First-principles data

r2SCAN meta-GGA run on K5H3Br2 (C2/m) finished: electronic band gap at the r2SCAN level without SOC = 3.91 eV
r2SCAN meta-GGA run on Hf2Ni9Cu (P4/mmm) finished: Hf magnetic moment = -0.03 Bohr magnetons, Cu magnetic moment = 0.06 Bohr magnetons
r2SCAN+U run on Ca2FeIrO6 (P21/c) finished: max. atomic-sphere spin moment m_s = 3.91 Bohr magnetons, relative energy of the lowest-lying non-altermagnetic spin structure (lowest altermagnet taken as zero) = -20 meV per magnetic atom
r2SCAN+U run on Sr2NiNbO6 (I4/m) finished: number of electrons in occupied 3d states per Ni atom = 8.0, occupied Ni 3d band centre relative to E_F = -3.64 eV, number of electrons in occupied 4d states per Nb atom = 2.6, occupied Nb 4d band centre relative to E_F = -4.12 eV, number of electrons in occupied 2p states per O atom = 5.1, occupied O 2p band centre relative to E_F = -2.64 eV
HSE06 hybrid DFT run on Rb3CuMg2Br9 (C2/m) finished: calculated lowest direct bandgap = 1.24 eV
r2SCAN meta-GGA run on BaNi3Cu2 (P6/mmm) finished: partial DOS of Ba 5d states at E_F per eV and Ba atom = 0.12, partial DOS of Ni 3d states at E_F per eV and Ni atom = 1.14, partial DOS of Cu 3d states at E_F per eV and Cu atom = 0.22
r2SCAN meta-GGA run on CoRuAl2 (P4/mmm) finished: avg. Bader charge (Co) = -1.34 e, avg. Bader charge (Ru) = -2.70 e, avg. Bader charge (Al) = 2.02 e
r2SCAN + SOC run on NiPt9In2 (P4/mmm) finished: orbital magnetic moment of nickel with spins along the b axis = 0.033 Bohr magnetons, orbital moment of Ni for c-axis magnetisation = 0.035 Bohr magnetons
r2SCAN meta-GGA run on ScZr3Rh12 (P4/mmm) finished: ε_2^inter(3 eV) = 20, ε_2^inter(5 eV) = 10
r2SCAN meta-GGA run on SrMgAg4Sn2 (R-3m) finished: absorption cross section per particle volume (C_abs/V) for a small sphere immersed in water, 400 to 700 nm = 14 μm²/μm³, absorption cross section per particle volume (C_abs/V) for a small sphere immersed in water, 700 to 1350 nm = 5.2 μm²/μm³
r2SCAN meta-GGA run on Li2Pb(OH)6 (P21/c) finished: enthalpy of formation = -1.3 eV/atom
r2SCAN meta-GGA run on calcium vanadate fluoride (P-1) finished: F-site V_zz = -2.41 ×10²¹ V/m², EFG asymmetry parameter η at the F site = 0.02